According to r2SCAN, Ti substituting for Sc at the Σ5 (310)[001] symmetric tilt grain boundary in L1_2-Al<sub>3</sub>Sc (one solute atom per 1.06 nm²) (remark: not checked against measurements) has an E<sub>seg</sub> at the most stable segregation site, relative to a substitutional site in bulk Al<sub>3</sub>Sc (negative if bound) of -0.25 eV.